Simulation summary

InAl5PAs5 in Cm, neutral As vacancy (site 5 of 5), 36-atom cell, from the pure elements by r2SCAN → E_form 3.81 eV
ordered Al0.5Ga0.5As0.5Sb0.5 in No. 6, neutral vacant Sb site (site 2 of 2), 32-atom supercell, elemental reference states by WC (remark: doubtful: it includes the strain energy of another functional's geometry) → E_form 1.65 eV
SnGe5N8 in F-43m, neutral Ge vacancy (6-fold site), 28-atom cell, from the pure elements by MACE-MPA-0 (machine-learned potential) → E_form 6.33 eV
Zr2Ta5C7 in No. 2, neutral vacant C site (site 1 of 4), 28-atom supercell, elemental reference states by PET-OMat-S (machine-learned potential) → E_form 0.62 eV
Mg6LuSc in No. 187, neutral vacant Mg site (site 2 of 2), 24-atom supercell, elemental reference states by revPBE (remark: doubtful: it includes the strain energy of another functional's geometry) → E_form 1.35 eV
WSTe in No. 156, neutral vacant Te site (site 3 of 4), 36-atom supercell, elemental reference states by PET-OMAD-S (machine-learned potential) (remark: doubtful: it includes the strain energy of another functional's geometry) → E_form 2.08 eV
ordered In0.75Ga0.25P0.5As0.5 in No. 38, neutral vacant As site (next to 4 In), 32-atom supercell, elemental reference states by PET-OMat-S (machine-learned potential) → E_form 1.75 eV
WMoO6 in P4mm, neutral W-on-Mo antisite, 32-atom cell, from the pure elements by PBE (remark: doubtful) → E_form -0.95 eV
ZrTaCN in R3m, neutral N vacancy, 28-atom cell, from the pure elements by vdW-DF2 (remark: doubtful: it includes the strain energy of another functional's geometry) → E_form 2.67 eV
Ge5SiAsP5, neutral As-on-P antisite (site 3 of 5) in a sheet, 36-atom supercell, elemental reference states by LDA (remark: doubtful: it includes the strain energy of another functional's geometry) → E_form -0.03 eV
MgZn2O3 in No. 156, neutral vacant O site (site 5 of 6), 36-atom supercell, elemental reference states by PBEsol → E_form 3.85 eV
W2MoSi6 in No. 21, neutral Si-on-W antisite, 36-atom supercell, elemental reference states by r2SCAN → E_form 5.00 eV
RuCuAl4 in No. 166, neutral vacant Ru site, 24-atom supercell, elemental reference states by SevenNet-0 (machine-learned potential) → E_form 1.15 eV
SbAs4 in No. 12, neutral vacant Sb site, supercell of 30 atoms, under antimony-rich conditions by MACE-MPA-0 (machine-learned potential) (remark: doubtful: it relaxed to a cell whose proportions differ from the given one's by over 8%) → E_form 0.74 eV
ordered In0.5Ga0.5Sb0.25As0.75 in No. 160, neutral Ga-on-As antisite (next to 3 Ga and 1 In), 32-atom supercell, elemental reference states by PET-MAD-S 1.6 (machine-learned potential) → E_form 1.55 eV
beta-KBiS2, neutral Cu interstitial, 28-atom supercell, elemental reference states by LDA (remark: doubtful: it includes the strain energy of another functional's geometry) → E_form 1.33 eV
Na2ZnTaO4 in No. 187, neutral vacant Ta site, 32-atom supercell, elemental reference states by PET-OMat-S (machine-learned potential) → E_form 3.61 eV
GeSiS2Se2 in C2, neutral S-on-Se antisite, 30-atom cell, from the pure elements by PBEsol (remark: doubtful: it includes the strain energy of another functional's geometry) → E_form -0.46 eV
ordered Hf0.5Zr0.5Ge0.5Sn0.5O4 in No. 82, neutral H interstitial, 24-atom supercell, elemental reference states by r2SCAN (remark: doubtful: it includes the strain energy of another functional's geometry) → E_form 2.95 eV
In2GaAlN4 in I-4, neutral Al vacancy, 32-atom cell, from the pure elements by PET-OMat-S (machine-learned potential) → E_form 9.18 eV
NbMo3As4 in No. 6, neutral vacant Mo site (site 3 of 3), -1% biaxial epitaxial strain on (001) (ordered-phase indexing), 32-atom simulation cell, elemental phases as reference by PBEsol → E_form 1.07 eV
LiCaMg2 in P4/mmm, neutral Mg interstitial, 32-atom cell, from the pure elements by PBE → E_form 0.84 eV
In2GaSbAs2 in No. 156, neutral Ga-on-In antisite (site 1 of 4), 48-atom supercell, elemental reference states by PBE → E_form -0.06 eV
TiSnGe2O8 in No. 65, neutral Sn-on-Ge antisite, 24-atom supercell, elemental reference states by PBEsol → E_form 0.30 eV